Task: estimate the PET-OMAD-S (machine-learned potential) result for orthorhombic Y2Ir2In (Immm, No. 71) ((100) biaxial strain, ε = -3%).
Answer: volume 20.3 Å3/atom

Q: What does HSE06 give for tetragonal MgHgSe2 (I-42d, No. 122) (-1% [001] uniaxial strain) (remark: without LO-TO splitting)?
A: The ω_max(Γ) is 284 cm^-1.